Calculated properties

PBE+D3(BJ) gives a neutral Br vacancy in RuIrBr6 (P-31m) (24-atom cell) a density of states within about 0.4 eV of the Fermi level of 0.510 states/eV per atom.
DFT (PBE) gives monoclinic BaBiO3 (C2/m) a density of states within about 0.4 eV of the Fermi level of 0.071 states/eV per atom.
PBE+D3(BJ) gives ordered Ba0.25Sr0.75FCl (I4mm, #107) a mean electron mass of 0.60 m_e.
DFT (PBEsol) predicts that a (111)-oriented L12 AuPd3 surface (Pm-3m, #221) (thickness t = 6.8 Å) has a work function of 5.49 eV.
PBE+D3(BJ) gives a neutral W vacancy (VW) (site 2 of 3) in NbW3S4Se4 (P3m1, #156) (36-atom host supercell) a mean outward shift of the defect site's first shell of neighbours of 0.002 Å and a largest shift of a host atom of 0.106 Å.
DFT (PBEsol) predicts that the (110) surface of Sr2InPO6 (Fm-3m) (5.4 Å film) has an ionization energy of 4.70 eV.
DFT (PBEsol) predicts that a (111)-oriented Ag surface (Fm-3m, #225) (thickness t = 7.0 Å) has a surface energy of 0.99 J/m2. In the lab, Ag (Fm-3m) shows a mean surface energy of 1.1 J/m² (at the melting point).
HSE06@PBE gives a sheet of W2S3Se (Pm) (3 layers) (remark: doubtful) an electron affinity of 3.88 eV.